DFT results

We ran DFT-r2SCAN on β-zinc pyrovanadate (-1.2% [100] uniaxial strain) and found that its energy relative to the unstrained structure is 0.406 meV per atom and its uniaxial stress σ (positive in tension) is -0.702 GPa. We ran PW91 on rhombohedral In3GaPAs3 (No. 160) (+3% [11-20] uniaxial strain) and found that its energy relative to the unstrained structure is 5.090 meV per atom and its uniaxial stress σ (positive in tension) is 1.974 GPa. We ran DFT (LDA) on monoclinic Ge4OS3 (No. 6) (-2.4% [010] uniaxial strain) and found that its energy relative to the unstrained structure is 2.984 meV per atom and its uniaxial stress σ (positive in tension) is -2.212 GPa. When trigonal Li2AgHF2 (No. 164) (-2.25% biaxial (0001) strain at constant perpendicular cell length) is calculated with PBE+D3(BJ), the energy relative to the unstrained structure is 4.562 meV per atom and the half-trace of the in-plane stress tensor (compression negative) is -3.476 GPa. When tetragonal ScGaN2 (No. 123) (uniaxial [100] strain of -2.4%, laterally clamped) is calculated with DFT (LDA), the energy relative to the unstrained structure is 8.695 meV per atom and the uniaxial stress σ (positive in tension) is -11.73 GPa. We ran SevenNet-0 (machine-learned potential) on monoclinic HfZr2Ti2N5 (No. 12) ((001) in-plane biaxial strain of -1%) and found that its energy relative to the unstrained structure is 3.347 meV per atom and its half-trace of the in-plane stress tensor (compression negative) is -4.845 GPa. We ran DFT-PBEsol on 2H-copper(I) aluminate (uniaxial [0001] strain of -4.5%, laterally clamped) and found that its energy relative to the unstrained structure is 41.99 meV per atom. When rhombohedral Al2PAs (No. 160) (uniaxial [1-100] strain of -1.5%, laterally clamped) is calculated with GFN1-xTB (tight binding), the energy relative to the unstrained structure is 1.884 meV per atom and the uniaxial stress σ (positive in tension) is -1.895 GPa. When orthorhombic SiGeC14 (No. 44) ((001) in-plane biaxial strain of -1.5%) is calculated with GFN1-xTB (tight binding), the energy relative to the unstrained structure is 7.709 meV per atom and the half-trace of the in-plane stress tensor (compression negative) is -11.84 GPa. We ran DFT-PBE on tetragonal Pb2ZrSnO6 (No. 107) ((001) in-plane biaxial strain of -0.5%) and found that its energy relative to the unstrained structure is 0.631 meV per atom and its half-trace of the in-plane stress tensor (compression negative) is -1.175 GPa. We ran MACE-MPA-0 (machine-learned potential) on monoclinic Pb2MnS3 (No. 12) ((100) in-plane biaxial strain of +1.6%) and found that its energy relative to the unstrained structure is 2.460 meV per atom and its half-trace of the in-plane stress tensor (compression negative) is 1.063 GPa. We ran DFT-PBE on cubic Sn3SiC4 (No. 215) ((001) in-plane biaxial strain of -2.4%) and found that its energy relative to the unstrained structure is 13.91 meV per atom and its half-trace of the in-plane stress tensor (compression negative) is -6.508 GPa. We ran CHGNet 0.3.0 (machine-learned potential) on rhombohedral InAlPSb (No. 160) ((0001) in-plane biaxial strain of -2%) (remark: doubtful: it relaxed to a cell whose proportions differ from the given one's by over 8%) and found that its energy relative to the unstrained structure is 3.011 meV per atom and its half-trace of the in-plane stress tensor (compression negative) is -0.697 GPa. When orthorhombic SiSn (No. 51) (-3.6% biaxial (100) strain at constant perpendicular cell length) is calculated with vdW-DF-C09, the energy relative to the unstrained structure is 34.47 meV per atom and the half-trace of the in-plane stress tensor (compression negative) is -6.067 GPa. We ran PBE+D3(BJ) on trigonal HfZrSe4 (No. 164) ((0001) in-plane biaxial strain of +1%) and found that its energy relative to the unstrained structure is 1.760 meV per atom and its half-trace of the in-plane stress tensor (compression negative) is 1.288 GPa. We ran PBEsol+D3(BJ) on Mg3CTe (Pm-3m) (+1.6% biaxial strain in the (001) plane, other dimensions held) and found that its energy relative to the unstrained structure is 5.136 meV per atom and its half-trace of the in-plane stress tensor (compression negative) is 2.823 GPa. We ran PBE+D3(BJ) on hexagonal WMoSe2Te2 (No. 187) (+2.4% biaxial (0001) strain at constant perpendicular cell length) and found that its energy relative to the unstrained structure is 14.36 meV per atom and its half-trace of the in-plane stress tensor (compression negative) is 4.360 GPa. When a sheet of InSbTe3 (-0.75% biaxial strain in its plane) is calculated with PET-OMat-S (machine-learned potential), the energy relative to the unstrained structure is 0.826 meV per atom and the mean in-plane 2D stress (positive = tensile) is -0.551 N/m. When cubic Sn3Sb2 (No. 224) ((001) in-plane biaxial strain of -1%) is calculated with DFT-PBE, the energy relative to the unstrained structure is 0.260 meV per atom and the half-trace of the in-plane stress tensor (compression negative) is -0.144 GPa. When hcp metallic rhodium (No. 194) (-1% [0001] uniaxial strain) is calculated with MEAM (force field), the energy relative to the unstrained structure is 2.040 meV per atom and the uniaxial stress σ (positive in tension) is -4.832 GPa. We ran MACE-MPA-0 (machine-learned potential) on rocksalt silver(I) chloride (No. 225) ([001]–[110] shear strain: +4.5%) and found that its energy relative to the unstrained structure is 0.843 meV per atom and its shear stress σs is 0.271 GPa. We ran DFT-PBE on monoclinic Zn2GeSiN4 (No. 4) ((001) in-plane biaxial strain of +0.5%) and found that its energy relative to the unstrained structure is 0.627 meV per atom and its half-trace of the in-plane stress tensor (compression negative) is 1.777 GPa. We ran MACE-MPA-0 (machine-learned potential) on monoclinic Pt7Ni (No. 10) ((001) in-plane biaxial strain of +1%) and found that its energy relative to the unstrained structure is 3.002 meV per atom and its half-trace of the in-plane stress tensor (compression negative) is 3.056 GPa. We ran SevenNet-0 (machine-learned potential) on trigonal ZnIn6GeN8 (No. 156) ([1-100]–[0001] shear strain: +1.12%) and found that its energy relative to the unstrained structure is 0.272 meV per atom and its shear stress σs is 0.516 GPa. We ran DFT-PBE on monoclinic hafnium titanate (HfTiO4) (No. 13) ((001) in-plane biaxial strain of -0.8%) and found that its energy relative to the unstrained structure is 1.497 meV per atom and its half-trace of the in-plane stress tensor (compression negative) is -2.661 GPa. When rhombohedral Co2Ni2Cu (No. 166) ((0001) in-plane biaxial strain of -3%) is calculated with PET-OMat-S (machine-learned potential), the energy relative to the unstrained structure is 28.42 meV per atom and the half-trace of the in-plane stress tensor (compression negative) is -14.74 GPa. When rhombohedral Cs3RbClI3 (No. 166) ((10-10) in-plane biaxial strain of -2%) is calculated with DFT-PBEsol, the energy relative to the unstrained structure is 2.974 meV per atom and the half-trace of the in-plane stress tensor (compression negative) is -0.576 GPa. When orthorhombic titanium orthosilicate (TiSiO4) (No. 65) (+2% [001] uniaxial strain) is calculated with DFT-PBEsol, the energy relative to the unstrained structure is 4.903 meV per atom and the uniaxial stress σ (positive in tension) is 8.545 GPa. We ran DFT-PBEsol on tetragonal AIS (+3% biaxial (110) strain at constant perpendicular cell length) and found that its energy relative to the unstrained structure is 16.63 meV per atom and its half-trace of the in-plane stress tensor (compression negative) is 3.728 GPa. We ran r2SCAN+D4 on hexagonal Cu2InGaO4 (No. 187) (+0.75% [0001] uniaxial strain) and found that its energy relative to the unstrained structure is 0.748 meV per atom and its uniaxial stress σ (positive in tension) is 2.639 GPa. When cubic BST 50/50 (BaSrTi2O6) (No. 225) ((001) in-plane biaxial strain of -1.5%) is calculated with rigid-ion Morse (force field), the energy relative to the unstrained structure is 4.229 meV per atom and the half-trace of the in-plane stress tensor (compression negative) is -3.710 GPa. We ran PBE+D3(BJ) on Ti3MoS8 (P-6m2) (+2.4% uniaxial strain along [11-20]) and found that its energy relative to the unstrained structure is 4.439 meV per atom and its uniaxial stress σ (positive in tension) is 3.352 GPa.